Task: estimate the r2SCAN+rVV10 result for K2MgPu2Se6 (C2/m).
Answer: volume 30.2 Å^3/atom

Task: estimate the r2SCAN+rVV10 result for Sr3PuTe4 (P4/mmm).
Answer: volume 35.7 Å^3/atom

Q: What does r²SCAN give for Ba3ReO5Cl2 (Cmcm)?
A: The volume is 21.2 Å^3/atom.

Task: estimate the r²SCAN result for Zr2Cr3Mn (C2/m).
Answer: volume 16.6 Å^3/atom